With r2SCAN shifted to the HSE06 gap, we obtain for MgCd$_2$P$_2$ [#164] an ordinary refractive index at 589 nm of 4.24 and a refractive index along the c axis at 589 nm of 4.56. Calculations on VFeGaC [P-3m1] with DFT (r2SCAN) yield a normalized volume derivative of the magnetic moment, (V/M)(dM/dV) of 1.26 and a bulk modulus of elasticity of 182 GPa. Calculations on TaVTe4 [P2/m] with r2SCAN+rVV10 yield an elastic stiffness C46 of -0.1 GPa. With DFT (r2SCAN), we obtain for Sc$_2$Rh$_5$Sn [#55] a N(E$_F$) including spin-orbit coupling of 0.70 per eV per atom.